{"compound": "low-density amorphous InGaZnO4 (5.24 g/cm³)", "system": "O atom (bonded to 2 In and 1 Ga at 1.84 to 2.14 Å), defect-free, melt-quenched sample 7", "method": "DFT-r2SCAN", "remark": "such values missed their lab check; a learned potential made the glass", "nuclear quadrupole coupling constant C_Q of ¹⁷O [MHz]": 5.04, "quadrupolar asymmetry": 0.66}